ZnPbAs<sub>2</sub> (I-42d, no. 122) by r2SCAN => D<sub>calc</sub> 6.578 g/cm^3, average nearest-neighbour interatomic distance 2.530 Å, lattice parameter a 5.949 Å, cell parameter along the c axis 12.05 Å, mean Pb-site bond distance (CN = 4) 2.720 Å
PbCdSe<sub>2</sub> (R3m, no. 160) by r2SCAN+rVV10 => D<sub>calc</sub> 6.657 g/cm^3, average nearest-neighbour interatomic distance 2.703 Å, lattice parameter a 4.207 Å, cell parameter along the c axis 23.32 Å, mean Cd-site bond distance (CN = 3) 2.652 Å
Sc<sub>4</sub>Al<sub>3</sub>GaO<sub>12</sub> (P-1, no. 2) by HSE06 => D<sub>calc</sub> 4.597 g/cm^3, average nearest-neighbour interatomic distance 1.927 Å, lattice parameter a 4.944 Å, cell length b 5.242 Å, cell parameter along the c axis 7.283 Å, mean Sc-site bond distance (CN = 8) 2.279 Å
Pt<sub>3</sub>Te<sub>5</sub>Se (R3, no. 146) by r2SCAN+D3(BJ) => D<sub>calc</sub> 9.936 g/cm^3, average nearest-neighbour interatomic distance 2.641 Å, lattice parameter a 6.911 Å, cell parameter along the c axis 15.79 Å, average nearest-neighbor distance around Se (CN = 3) 2.586 Å, average nearest-neighbor distance around Te (CN = 3) 2.687 Å
LaAuGa<sub>6</sub> (P4/mmm, no. 123) by r2SCAN => D<sub>calc</sub> 7.956 g/cm^3, average nearest-neighbour interatomic distance 2.655 Å, lattice parameter a 4.516 Å, cell parameter along the c axis 7.720 Å, mean Au-site bond distance (CN = 8) 2.639 Å
Sn<sub>2</sub>Hg<sub>2</sub>SeTe<sub>3</sub> (R3m, no. 160) by r2SCAN+rVV10 => D<sub>calc</sub> 8.140 g/cm^3, average nearest-neighbour interatomic distance 3.019 Å, lattice parameter a 4.309 Å, cell parameter along the c axis 41.87 Å, mean Hg-site bond distance (CN = 6) 3.037 Å
CsKAuSb (P21/m) by r2SCAN => D<sub>calc</sub> 5.357 g/cm^3, average nearest-neighbour interatomic distance 3.154 Å, lattice parameter a 6.341 Å, cell length b 6.902 Å, cell parameter along the c axis 7.442 Å, cell angle beta (conventional cell) 110.9 °
WAg<sub>2</sub>Cu (P4/mmm, no. 123) by PBEsol => D<sub>calc</sub> 12.87 g/cm^3, average nearest-neighbour interatomic distance 2.701 Å, lattice parameter a 2.704 Å, cell parameter along the c axis 8.171 Å, mean Ag-site bond distance (CN = 12) 2.768 Å
Ga<sub>8</sub>PAs<sub>5</sub>Sb<sub>2</sub> (R3m, no. 160) by r2SCAN => D<sub>calc</sub> 5.239 g/cm^3, average nearest-neighbour interatomic distance 2.459 Å, lattice parameter a 4.073 Å, mean Ga-site bond distance (CN = 4) 2.496 Å
TaNbMo2C3 (R3m) by r2SCAN => D<sub>calc</sub> 10.06 g/cm^3, average nearest-neighbour interatomic distance 2.152 Å, lattice parameter a 3.091 Å, cell parameter along the c axis 30.05 Å, mean distance between the Mo site and its first-shell neighbors 2.156 Å
TiCd<sub>2</sub> (P4/nmm, no. 129) by r2SCAN => D<sub>calc</sub> 7.734 g/cm^3, average nearest-neighbour interatomic distance 2.908 Å, lattice parameter a 2.941 Å, cell parameter along the c axis 13.54 Å, mean Cd-site bond distance (CN = 12) 3.064 Å
PbZnS2 (Pmn21) by HSE06 => D<sub>calc</sub> 5.357 g/cm^3, average nearest-neighbour interatomic distance 2.422 Å, lattice parameter a 3.950 Å, cell length b 10.28 Å, cell parameter along the c axis 5.140 Å, mean Pb-site bond distance (CN = 4) 2.968 Å
BeHg<sub>3</sub>Se<sub>2</sub>Te<sub>2</sub> (Cmm2, no. 35) by r2SCAN => D<sub>calc</sub> 7.354 g/cm^3, average nearest-neighbour interatomic distance 2.488 Å, lattice parameter a 8.661 Å, cell length b 8.777 Å, cell parameter along the c axis 6.083 Å, mean Be-site bond distance (CN = 4) 2.381 Å
Ni<sub>2</sub>InSb (P-6m2, no. 187) by r2SCAN => D<sub>calc</sub> 8.609 g/cm^3, average nearest-neighbour interatomic distance 2.535 Å, lattice parameter a 3.943 Å, cell parameter along the c axis 5.071 Å, mean In-site bond distance (CN = 6) 2.623 Å
Li<sub>2</sub>CaLa<sub>3</sub>Co<sub>3</sub>Cu<sub>3</sub> (C2, no. 5) by r2SCAN => D<sub>calc</sub> 5.709 g/cm^3, average nearest-neighbour interatomic distance 2.536 Å, lattice parameter a 8.236 Å, cell length b 11.36 Å, cell parameter along the c axis 5.356 Å, cell angle beta (conventional cell) 103.4 °
InAl<sub>2</sub>P<sub>2</sub>Bi (I-4m2, no. 119) by r2SCAN => D<sub>calc</sub> 4.749 g/cm^3, average nearest-neighbour interatomic distance 2.493 Å, lattice parameter a 4.161 Å, cell parameter along the c axis 17.76 Å, mean Bi-site bond distance (CN = 4) 2.675 Å
CuAg<sub>2</sub>In (I4/mmm, no. 139) by r2SCAN => D<sub>calc</sub> 9.693 g/cm^3, average nearest-neighbour interatomic distance 2.852 Å, lattice parameter a 4.033 Å, cell parameter along the c axis 8.300 Å, mean Cu-site bond distance (CN = 12) 2.880 Å
Be<sub>2</sub>Zn<sub>2</sub>Se<sub>3</sub>S (Cm, no. 8) by r2SCAN => D<sub>calc</sub> 4.552 g/cm^3, average nearest-neighbour interatomic distance 2.245 Å, lattice parameter a 12.53 Å, cell length b 3.756 Å, cell parameter along the c axis 6.571 Å, cell angle beta (conventional cell) 99.77 °
Na2AgAsO4 (I-4) by r2SCAN => D<sub>calc</sub> 4.358 g/cm^3, average nearest-neighbour interatomic distance 1.956 Å, lattice parameter a 5.955 Å, cell parameter along the c axis 6.290 Å, mean distance between the O site and its first-shell neighbors 1.699 Å
CsLi<sub>2</sub>SbBr<sub>6</sub> (R-3, no. 148) by r2SCAN => D<sub>calc</sub> 3.393 g/cm^3, average nearest-neighbour interatomic distance 2.833 Å, lattice parameter a 6.952 Å, cell parameter along the c axis 26.24 Å, mean Sb-site bond distance (CN = 6) 2.816 Å
WV<sub>3</sub>S<sub>6</sub>Te<sub>2</sub> (P3m1, no. 156) by r2SCAN+rVV10 => D<sub>calc</sub> 5.532 g/cm^3, average nearest-neighbour interatomic distance 2.431 Å, lattice parameter a 3.278 Å, cell parameter along the c axis 25.29 Å, mean V-site bond distance (CN = 6) 2.426 Å
Sn<sub>5</sub>SSe<sub>2</sub>Te<sub>2</sub> (R3m, no. 160) by PBEsol => D<sub>calc</sub> 6.267 g/cm^3, average nearest-neighbour interatomic distance 2.983 Å, lattice parameter a 4.278 Å, cell parameter along the c axis 52.10 Å, mean Sn-site bond distance (CN = 6) 3.022 Å
BaAsO<sub>3</sub> (Fm-3m, no. 225) by HSE06 => D<sub>calc</sub> 6.684 g/cm^3, average nearest-neighbour interatomic distance 2.095 Å, lattice parameter a 8.027 Å, average nearest-neighbor distance around As (CN = 6) 2.007 Å
NbSn2PtSe8 (P2/m) by r2SCAN+D3(BJ) => D<sub>calc</sub> 6.472 g/cm^3, average nearest-neighbour interatomic distance 2.581 Å, lattice parameter a 6.025 Å, cell length b 7.446 Å, cell parameter along the c axis 6.618 Å, cell angle beta (conventional cell) 90.27 °